amorphous InGaZnO4 (cooled at 270 K/ps), Ga atom (bonded to 4 O at 1.82 to 1.89 Å), defect-free, quenched sample 7 by LAK on r2SCAN geometries (remark: such values missed their lab check; a learned potential made the glass) -> C_Q (e²qQ/h) of ⁷¹Ga -16.9 MHz
am-SiO2 with a surface OH concentration of 4.1 per nm², C atom (in CH3; bonded to 3 H, and to Si of the surface) of reacted AlMe2(OiPr) (split into C4H10AlO (on O) and CH3 (on Si)), adsorbate coverage of 0.69 per nm² by r2SCAN on r2SCAN+rVV10 geometries (remark: one small patch, and a learned potential made the glass; the surface is metastable, as it has a lower form; other products may be lower) -> ground-state partial charge on C from Bader analysis -0.76 e, net Bader charge of the core-ionized carbon atom, core-hole charge included -1.47 e, gain in QTAIM electron population of the adsorbate due to the core hole (exaggerates the charge transfer) 0.22
Ru(0001) with a quarter monolayer of atomic oxygen adsorbed at hcp hollows in a (2×2) arrangement, Mg atom (bonded to 6 C, and to O of the surface) of intact adsorbed MgCp2, adsorbate coverage of 0.99 per nm² by PBEsol ΔSCF on r2SCAN+rVV10 geometries (remark: not checked against measurements; partly dissociated, with a bond stretched by over 18%) -> core-level Mg 2p3/2 binding-energy shift (relative to Mg bonded to 10 C in gaseous MgCp2, after adding the adsorbate-free surface's work function) -0.75 eV
pristine amorphous Al2O3, reaction HfCl4 → HfCl3* + Cl* at a full inhibitor layer of (dimethylamino)trimethylsilane (bound by SiMe3(NMe2) → SiC4H12N* + CH3*; 0.9 per nm²), lateral cell area: 1.11 nm² by r2SCAN+rVV10 (remark: not checked against measurements; in the adsorbed product the ligand only bridges to the surface; one patch of a glass that a learned potential made) -> reaction energy from the separated reactants to the adsorbed products -1.71 eV
free-standing (111) slab of polar orthorhombic (Pca21) HfO2 with 2 cation layers, bulk P ∥ c, clean slab by HSE06 on r2SCAN+rVV10 geometries (remark: not checked against measurements; the k-mesh can miss a band edge) -> Eea relative to the bulk conduction-band edge (positively polarised face) 1.47 eV, depth of the bulk conduction band minimum below the vacuum level of the negative polar face 2.35 eV